DFT results

1. delta-WN in P-6m2, Al substituting for W, 1 in 18: r2SCAN lattice constant a 2.852 Å, lattice constant c 2.872 Å, mean distance from the doped site to its 6 nearest neighbours 2.128 Å, change in volume per atom -0.697 %